{"formula": "Ti3SiGe2", "sg": "P6_3/mmc", "case": "neutral vacancy on the Ti sublattice (next to 6 Ge), 36-atom cell", "xc": "r2SCAN", "mean outward shift of the defect site's first shell of neighbours [Å]": -0.156, "largest shift of a host atom [Å]": 0.157}
{"formula": "LuRhSn", "sg": "P31m", "case": "neutral Rh on the Sn site, 27-atom cell", "xc": "r2SCAN", "remark": "doubtful: the result may have an error that comes from the set-up or the analysis", "mean outward shift of the defect site's first shell of neighbours [Å]": 0.092}
{"formula": "Ra2FeTaO6", "sg": "Fm-3m", "case": "neutral vacancy on the O sublattice, 40-atom cell", "xc": "r2SCAN", "remark": "not the ground state", "mean outward shift of the defect site's first shell of neighbours [Å]": 0.064, "largest shift of a host atom [Å]": 0.165}
{"formula": "SrMg2Rh2", "sg": "P4/mbm", "case": "neutral Sr on the Mg site, 30-atom cell", "xc": "r2SCAN", "mean outward shift of the defect site's first shell of neighbours [Å]": 0.104, "largest shift of a host atom [Å]": 0.231}
{"formula": "Al2TeSe4", "sg": "I4/m", "case": "neutral Te on the Se site, 28-atom cell", "xc": "r2SCAN", "mean outward shift of the defect site's first shell of neighbours [Å]": 0.102, "largest shift of a host atom [Å]": 0.110}
{"formula": "ordered ScSe0.5S0.5", "sg": "P6_3/mmc", "case": "neutral vacancy on the S sublattice, 32-atom cell", "xc": "r2SCAN", "mean outward shift of the defect site's first shell of neighbours [Å]": 0.016, "largest shift of a host atom [Å]": 0.040}
{"formula": "TaCoAl2", "sg": "P4/mmm", "case": "neutral Al vacancy, 32-atom cell", "xc": "r2SCAN", "mean outward shift of the defect site's first shell of neighbours [Å]": 0.007, "largest shift of a host atom [Å]": 0.059}
{"formula": "TaCo8", "sg": "I4/mmm", "case": "neutral vacancy on the Co sublattice (next to 10 Co and 2 Ta), 27-atom cell", "xc": "r2SCAN", "mean outward shift of the defect site's first shell of neighbours [Å]": -0.011, "largest shift of a host atom [Å]": 0.130}
{"formula": "LaCu7O12", "sg": "Im-3", "case": "neutral vacancy on the O sublattice, 40-atom cell", "xc": "r2SCAN", "mean outward shift of the defect site's first shell of neighbours [Å]": 0.042, "largest shift of a host atom [Å]": 0.149}
{"formula": "Al6As5Sb", "sg": "C222", "case": "neutral vacancy on the Al sublattice (next to 4 As), 24-atom cell", "xc": "r2SCAN", "mean outward shift of the defect site's first shell of neighbours [Å]": 0.031, "largest shift of a host atom [Å]": 0.101}
{"formula": "Sc5RhPd4", "sg": "P4/mmm", "case": "neutral Sc on the Pd site (14-fold site), 40-atom cell", "xc": "r2SCAN", "mean outward shift of the defect site's first shell of neighbours [Å]": 0.037, "largest shift of a host atom [Å]": 0.230}
{"formula": "CoIrSi4", "sg": "P4/mmm", "case": "neutral vacancy on the Ir sublattice, 24-atom cell", "xc": "r2SCAN", "mean outward shift of the defect site's first shell of neighbours [Å]": -0.050, "largest shift of a host atom [Å]": 0.051}
{"formula": "Cu2FeSiSe4", "sg": "Fmm2", "case": "neutral Cu on the Fe site, 32-atom cell", "xc": "PBEsol", "mean outward shift of the defect site's first shell of neighbours [Å]": -0.003, "largest shift of a host atom [Å]": 0.044}
{"formula": "BiGaO3", "sg": "P2_1/c", "case": "neutral vacancy on the O sublattice (next to 2 Ga), 40-atom cell", "xc": "r2SCAN", "mean outward shift of the defect site's first shell of neighbours [Å]": -0.032, "largest shift of a host atom [Å]": 0.629}
{"formula": "Na2S2O7", "sg": "P-1", "case": "neutral vacancy on the O sublattice (site 7 of 7), 44-atom cell", "xc": "HSE06", "mean outward shift of the defect site's first shell of neighbours [Å]": -0.034, "largest shift of a host atom [Å]": 0.563}
{"formula": "Hf2Pd9Bi", "sg": "P4/mmm", "case": "neutral Bi-on-Pd antisite (site 1 of 4), 24-atom cell", "xc": "r2SCAN", "remark": "doubtful: the cell, or its vacuum, may be too small for this result", "mean outward shift of the defect site's first shell of neighbours [Å]": 0.080, "largest shift of a host atom [Å]": 0.203}
{"formula": "CoNi7", "sg": "Fm-3m", "case": "neutral vacancy on the Ni sublattice (next to 12 Ni), 32-atom cell", "xc": "PBEsol", "mean outward shift of the defect site's first shell of neighbours [Å]": -0.027, "largest shift of a host atom [Å]": 0.027}
{"formula": "V3Rh5", "sg": "Amm2", "case": "neutral Rh vacancy (site 1 of 3), 32-atom cell", "xc": "r2SCAN", "mean outward shift of the defect site's first shell of neighbours [Å]": -0.032, "largest shift of a host atom [Å]": 0.110}
{"formula": "Ga2Al2P3As", "sg": "C2", "case": "neutral P on the As site, 32-atom cell", "xc": "PBEsol", "mean outward shift of the defect site's first shell of neighbours [Å]": -0.058, "largest shift of a host atom [Å]": 0.061}
{"formula": "GeSi8C3", "sg": "Pmm2", "case": "neutral vacancy on the Si sublattice (site 1 of 5), 24-atom cell", "xc": "r2SCAN", "remark": "doubtful: the result may have an error that comes from the set-up or the analysis", "mean outward shift of the defect site's first shell of neighbours [Å]": 0.270}
{"formula": "LiCu3TiTe4", "sg": "P-43m", "case": "neutral vacancy on the Te sublattice, 36-atom cell", "xc": "r2SCAN", "mean outward shift of the defect site's first shell of neighbours [Å]": -0.296, "largest shift of a host atom [Å]": 1.881}
{"formula": "AuAl", "sg": "P4/nmm", "case": "neutral vacancy on the Au sublattice, 32-atom cell", "xc": "r2SCAN", "mean outward shift of the defect site's first shell of neighbours [Å]": -0.124, "largest shift of a host atom [Å]": 0.171}
{"formula": "Ni7Cu2", "sg": "P-31m", "case": "neutral Ni on the Cu site, 27-atom cell", "xc": "r2SCAN", "mean outward shift of the defect site's first shell of neighbours [Å]": -0.010, "largest shift of a host atom [Å]": 0.017}
{"formula": "BaCuO2", "sg": "P3_121", "case": "neutral vacancy on the Cu sublattice, 36-atom cell", "xc": "r2SCAN", "mean outward shift of the defect site's first shell of neighbours [Å]": 0.191, "largest shift of a host atom [Å]": 0.289}
{"formula": "Hf5ZrRu6", "sg": "Cmmm", "case": "neutral Ru on the Hf site (site 2 of 3), 36-atom cell", "xc": "r2SCAN", "mean outward shift of the defect site's first shell of neighbours [Å]": 0.033, "largest shift of a host atom [Å]": 0.141}
{"formula": "Pb7SeTe6", "sg": "I4/mmm", "case": "neutral vacancy on the Pb sublattice (site 2 of 4), 28-atom cell", "xc": "r2SCAN", "mean outward shift of the defect site's first shell of neighbours [Å]": 0.005, "largest shift of a host atom [Å]": 0.925}
{"formula": "Al3As2Sb", "sg": "Pm", "case": "neutral vacancy on the As sublattice (site 4 of 4), 48-atom cell", "xc": "r2SCAN", "mean outward shift of the defect site's first shell of neighbours [Å]": -0.129, "largest shift of a host atom [Å]": 0.745}
{"formula": "SnGe4Si", "sg": "Pm", "case": "neutral Si on the Ge site (site 2 of 8), 24-atom cell", "xc": "r2SCAN", "mean outward shift of the defect site's first shell of neighbours [Å]": -0.037, "largest shift of a host atom [Å]": 0.043}
{"formula": "Zr2Ti3NbN6", "sg": "Pmm2", "case": "neutral N vacancy (site 2 of 6), 48-atom cell", "xc": "r2SCAN", "mean outward shift of the defect site's first shell of neighbours [Å]": 0.073, "largest shift of a host atom [Å]": 0.115}
{"formula": "YRuGa", "sg": "P-6m2", "case": "neutral Ga on the Y site, 36-atom cell", "xc": "r2SCAN", "mean outward shift of the defect site's first shell of neighbours [Å]": -0.093, "largest shift of a host atom [Å]": 0.153}
{"formula": "Fe2AlGe", "sg": "P4/mmm", "case": "neutral Al on the Ge site, 32-atom cell", "xc": "PBEsol", "mean outward shift of the defect site's first shell of neighbours [Å]": 0.038, "largest shift of a host atom [Å]": 0.060}
{"formula": "Hf2Zr4TiN7", "sg": "Cm", "case": "neutral vacancy on the Zr sublattice (site 4 of 4), 42-atom cell", "xc": "r2SCAN", "mean outward shift of the defect site's first shell of neighbours [Å]": 0.068, "largest shift of a host atom [Å]": 0.096}